Computed values

DFT (LDA) gives WN (P-62m) a density of states within about 0.2 eV of the Fermi level of 0.832 states/eV per atom.

WC predicts that Zn3Cu2Ni (P4/mmm) has a density of states within about 0.2 eV of the Fermi level of 0.362 states/eV per atom.